LaInSn2 (P4/mmm); r²SCAN; plasma frequency: 6.09 eV; rms Fermi velocity: 9.14 ×10⁵ m/s; resistivity times mean free path: 13.0 ×10⁻¹⁶ Ω m²; lowest plasma frequency: 5.86 eV; highest plasma frequency: 6.20 eV; resistivity times mean free path along best axis: 12.7 ×10⁻¹⁶ Ω m²
EuSn₃I₈ (R3̄m); HSE; calculated band gap: 2.15 eV